First-principles data

r²SCAN+rVV10 gives one Ga atom on free-standing pristine monolayer h-BN (where it lands) a Bader charge of Ga of 0.06 e, a Hirshfeld moment of Ga of 0.77 μB, a net spin moment of 1 μB, a shortest Ga-N distance of 2.72 Å and a shortest Ga-B distance of 3.03 Å.